- Ir2Cu4Al9 (P-3m1): r2SCAN meta-GGA formation enthalpy -0.5 eV per atom